Calculated properties

pristine (101) facet of anatase TiO$_{2}$, C atom (bonded to 2 H, C and Ga; one of 3 alike) of intact adsorbed GaEt3, at a coverage of 0.86/nm² / r2SCAN+rVV10 / carbon–hydrogen bond length 1.09 Å / carbon–carbon bond length 1.53 Å / carbon–gallium bond length 1.98 Å / vertical distance above the highest heavy atom of the adsorbate-free surface 2.5 Å
α-cristobalite SiO$_{2}$(101) slab terminated by 2.4 Me3SiO and 2.4 OH groups per nm² of surface, C atom (in C5H5F3O2; bonded to 3 H and C) of reacted trifluoroacetylacetone (enol) (turned into C6H8F3O2 (with CH3 from the slab, on Si)), at a coverage of 0.61/nm² / r2SCAN+rVV10 (remark: one of several forms of this termination; other products may be lower) / carbon–hydrogen bond length 1.09 Å / carbon–carbon bond length 1.49 Å / vertical distance above the highest heavy atom of the adsorbate-free surface 2.8 Å
W(110) (clean surface), C atom (bonded to H and 2 C, and to 3 W of the surface; one of 2 alike) of intact adsorbed MgCp2, at a coverage of 0.88/nm² / r2SCAN+rVV10 (remark: partly dissociated, with a bond stretched by over 18%) / carbon–hydrogen bond length 1.15 Å / carbon–carbon bond length 1.50 Å / shortest C–W_surf bond distance 2.29 Å / maximum C–W bond distance to the substrate 2.51 Å / vertical distance above the highest heavy atom of the adsorbate-free surface 1.8 Å
pristine p(2×2)-reconstructed Ge(100) with buckled dimers, C atom (bonded to H, C and 2 Co) of intact adsorbed dicobalt hexacarbonyl tert-butylacetylene, at a coverage of 0.78/nm² / r2SCAN+rVV10 (remark: partly dissociated, with a bond stretched by over 18%) / carbon–hydrogen bond length 1.09 Å / carbon–carbon bond length 1.40 Å / carbon–cobalt bond length 1.97 Å / vertical distance above the highest heavy atom of the adsorbate-free surface 1.7 Å
bare wurtzite ZnO(10-10), C atom (bonded to H and 2 O, and to O of the surface) of intact adsorbed HCOOH, coverage 0.75 per nm² / r2SCAN+rVV10 (remark: at best metastable, as a reacted form is lower) / carbon–hydrogen bond length 1.10 Å / smallest bonded C–O distance 1.31 Å / max. C-O bond distance 1.46 Å / distance from adsorbate C to the bonded surface O atom 1.47 Å / vertical distance above the highest heavy atom of the adsorbate-free surface 1.2 Å
pristine monoclinic ZrO$_{2}$(-111), C atom (bonded to H and 2 C; one of 4 alike) of intact adsorbed MgCp2, at a coverage of 0.75/nm² / r2SCAN+rVV10 (remark: partly dissociated, with a bond stretched by over 18%) / carbon–hydrogen bond length 1.08 Å / shortest C–C bond length 1.40 Å / longest C–C bond length 1.42 Å / vertical distance above the highest heavy atom of the adsorbate-free surface 1.7 Å
bare cubic TaN(100), distorted, C atom (bonded to H and 2 C, and to Ta of the surface; C-C 1.36 to 1.47 Å, C-surface Ta 2.85 Å; one of 2 alike) of intact adsorbed MgCp2, coverage 0.65 per nm² / r2SCAN+rVV10 (remark: the thin slab distorts; the surface is metastable, as it has a lower form; partly dissociated, with a bond stretched by over 18%) / carbon–hydrogen bond length 1.09 Å / vertical distance above the highest heavy atom of the adsorbate-free surface 1.9 Å
pristine hexagonal La$_{2}$O$_{3}$(0001), C atom (bonded to H, O and 2 C) of intact adsorbed iPrOH, at a coverage of 0.83/nm² / r2SCAN+rVV10 / carbon–hydrogen bond length 1.10 Å / carbon–oxygen bond length 1.43 Å / shortest C–C bond length 1.51 Å / longest C–C bond length 1.52 Å / vertical distance above the highest heavy atom of the adsorbate-free surface 2.7 Å
Mo(110), with half a layer of O in threefold hollows (2×1), C atom (bonded to 2 H, O and C; C-O 1.44 Å, C-C 1.51 Å; one of 2 alike) of intact adsorbed Si(OEt)4, coverage 0.89 per nm² / r2SCAN+rVV10 (remark: at best metastable, as a reacted form is lower) / carbon–hydrogen bond length 1.09 Å / vertical distance above the highest heavy atom of the adsorbate-free surface 3.1 Å
clean GaN(10-10), C atom (in C2H7Si; bonded to 3 H and Si; one of 2 alike) of reacted SiHMe3 (split into C2H7Si (on N) and CH3 (on Ga)), at a coverage of 1.01/nm² / r2SCAN+rVV10 (remark: other products may be lower) / carbon–hydrogen bond length 1.09 Å / carbon–silicon bond length 1.85 Å / vertical distance above the highest heavy atom of the adsorbate-free surface 2.8 Å
hydroxylated MgO(111), with 13.1 bridging OH per nm², C atom (in C5H5MgO3; bonded to H, O and 2 C; one of 2 alike) of the adsorbed product of the step O-Mg(C5H5)* + O3 → O-Mg(C5H5O3)* (earlier: MgCp2 binds at O-H and loses Cp as CpH), coverage 1.09 per nm² / r2SCAN+rVV10 (remark: the product may have lower forms) / carbon–hydrogen bond length 1.10 Å / carbon–oxygen bond length 1.44 Å / shortest C–C bond length 1.50 Å / longest C–C bond length 1.57 Å / vertical distance above the highest heavy atom of the adsorbate-free surface 3.1 Å
pristine monoclinic HfO$_{2}$(-111), C atom (bonded to 2 H and 2 C; one of 2 alike) of intact adsorbed BuSH, at a coverage of 0.76/nm² / r2SCAN+rVV10 / carbon–hydrogen bond length 1.10 Å / carbon–carbon bond length 1.52 Å / vertical distance above the highest heavy atom of the adsorbate-free surface 2.6 Å